Simulation summary

HSE06 predicts that ruthenium at the gallium position (Ru$_{\mathrm{Ga}}$) in wurtzite GaN (charge 0, spin 1/2, about Cs symmetry, nucleus: Ga with 4 N at 1.94 to 1.95 Å, 3.17 Å from the atom with the most spin, mean of 2 alike) has a quadrupole coupling eQVzz/h of ⁶⁹Ga of -3.53 MHz, a field-gradient asymmetry η of 0.57, a net spin on the atom (in its Voronoi cell) of 0.000 electrons, a net s spin on the atom (in its PAW sphere) of -0.001 electrons and a net p spin on the atom (in its PAW sphere) of -0.001 electrons.

DD-PBE0 on HSE06 geometries gives Be on Ga's site next to Sn on Ga's site in β-Ga2O3 (C2/m) (charge +1, spin 1/2, on the Ga site with 4 O at a mean 1.84 Å and the Ga site with 6 O at a mean 2.00 Å, about Cs symmetry, nucleus: Ga with 4 O at 1.83 to 1.88 Å, 4.39 Å from the atom with the most spin) a quadrupole coupling eQVzz/h of ⁶⁹Ga of 17.9 MHz and a net spin on the atom (in its Voronoi cell) of 0.000 electrons.